Calculated properties

We ran GGA-PBE on ordered Hf₀.₂₅Zr₀.₂₅Ti₀.₅O₂ in C222 (+1.5% biaxial strain in the (001) plane) (remark: doubtful) and found that its mean electron effective mass is 0.84 m_e.